Computed values

Compound  Space group  Case  Theory  Upper cut-off frequency enclosing 50% of the integrated spectral thermal conductivity κ(ω) for 100 nm grains [cm-1]  Upper cut-off frequency enclosing 90% of the integrated spectral thermal conductivity κ(ω) for 100 nm grains [cm-1]
Ca2In2S5  P-3m1  at 600 K  r²SCAN+rVV10  69  128
phenakite-type BeP2N4  -  T/K = 600  DFT (r2SCAN)  177  433